Simulation summary

PET-OMat-S (machine-learned potential) gives hexagonal tungsten(VI) sulfide (WS₃) (P6/mmm) (remark: doubtful: it includes the strain energy of another functional's geometry) a ΔE (vs. P4/nmm phase) of 24.55 meV atom⁻¹.